Cu(dmap)2 adsorbed on Al-terminated θ-CuAl2(001) precovered with 2.7 CH3CH(CH2)CH3 per nm², 1.83 nm² cell, dmap: 1-dimethylamino-2-propoxide by rev-vdW-DF2 (remark: the surface itself rearranges; the layer rearranges into a higher form than its reference, and a lower one may exist; the search may have missed a lower arrangement of the layer) → maximum C-N bond length within the adsorbate 1.49 Å, adsorbate Cu–N bond length 2.10 Å
surface reaction SiHI<sub>3</sub>_ads → SiHI<sub>2</sub>_ads + I_ads on tetragonal MoSi<sub>2</sub>(110) terminated by both Mo and Si atoms by RPBE//rev-vdW-DF2 (remark: not checked against measurements) → energy of reaction with all species adsorbed separately -0.62 eV
SiH<sub>3</sub>SiH<sub>2</sub> adsorbed on (110)-oriented molybdenum after prior adsorption of 2.3 C₅H₅ groups per nm², 1.75 nm² surface supercell by optB88-vdW//rev-vdW-DF2 (remark: the same calculation in rev-vdW-DF2 missed its lab check on clean surfaces; an adsorbate has partly split; an adsorbed state may be short-lived; the clean surface's cell may differ in width) → change in adsorption energy relative to the clean surface (positive = weaker binding) -1.23 eV
magnesia (Fm-3m), Hf-for-Mg substitution, net charge +1, 1 unpaired e⁻, 1E20 defects/cc, free-carrier scattering omitted by PBEsol (partly with r2SCAN force constants) + T-matrix and Boltzmann transport (remark: the same calculation in r2SCAN missed its lab check on dopants that give free carriers; the defect's scattering is probably a little low; leaves out scattering by the defect's spin or reorientation; the force constants are rough; sensitive to a small gap between the defect's levels) → phonon thermal conductivity at room temperature with mean free paths limited to 20 nm by boundary scattering 15.5 W/m-K, phonon thermal conductivity at room temperature with mean free paths limited to 100 nm by boundary scattering 21.9 W/m-K, phonon thermal conductivity at room temperature with mean free paths limited to 1000 nm by boundary scattering 26.5 W/m-K
a single P adatom on Ag(111) by r2SCAN+rVV10 → shortest adatom–Ag bond length at the saddle point of the hop with the lowest activation energy 2.37 Å, adatom height at the transition state of the easiest hop, relative to the clean surface's outermost atom 1.66 Å, Bader charge at the transition state for the most favourable hop -0.30 e, magnitude of the adatom's Hirshfeld spin moment at the transition state of the lowest-barrier hop 0.00 Bohr magnetons
one-layer AlGaSeTe<sub>2</sub> sheet isostructural with α-In<sub>2</sub>Se<sub>3</sub>, atomic layers Te-Al-Se-Ga-Te counted from the bottom, vs. polar structure (tetrahedral metal below), AbCaB phase with octahedral metals and centred middle anion, lattice relaxed separately by r2SCAN+rVV10 (remark: not checked against measurements; the gap closes away from the polar form, so it's sensitive to the k-mesh; the polar form is unstable) → relative energy with respect to the polar structure 377.51 meV per 5-atom cell
melt-quenched amorphous InGaZnO<sub>4</sub> (quench rate 3 K/ps), Zn atom (bonded to 4 O; 2.54 Å from the defect) at an O vacancy (charge +2; the missing O was bonded to 2 In and 2 Zn; nearest metals Zn at 2.1 Å, In at 2.2 Å, In at 2.3 Å, Zn at 2.5 Å and Ga at 2.7 Å) by LAK on r2SCAN geometries (remark: such values missed their lab check; a learned potential made the glass; includes a lasting rearrangement of the glass) → ⁶⁷Zn quadrupole coupling constant (C_Q) 24.7 MHz
a single Fe adatom at a B step (with a triangular microfacet) of Hf(0001) by DFT (PBEsol) (remark: the same calculation in r2SCAN+rVV10 missed its lab check on metal adatoms; functionals disagree on its spin; one such structure, met by chance) → adsorption energy referenced to the free atom, for the incorporated or reconstructed state -5.892 eV